At the r2SCAN+D3(BJ) level, Ge1 O4 Ti1 [Cc] shows an ε_s of 5.6.

At the DFT (PBEsol) level, PbBiO2F [P21/m] shows an ε_s of 24.6.

At the DFT (PBEsol) level, Be2 S1 Te3 Zn2 [Cm] shows an ε_s of 10.6.

At the DFT (PBEsol) level, Zr3GeO8 [Pmmm] shows an ε_s of 35.4.

According to DFT (PBEsol), TaIrGe [F-43m] (-2% biaxial strain in the (110) plane) has an ε_s of 25.3.

At the r2SCAN meta-GGA level, F6 He2 Sr1 Ti1 [Fm3̄m] (lattice fixed to that of CaHe₂TiF₆) shows an ε_s of 5.8.

According to r2SCAN meta-GGA, Ba3 O7 Sr4 [Immm] (under uniaxial strain of -1.2% in the [001] direction) has an ε_s of 37.9.

According to r2SCAN meta-GGA, Be1 P3 Sb1 Si2 Zn1 [P1] (remark: doubtful) has an ε_s of 11.7.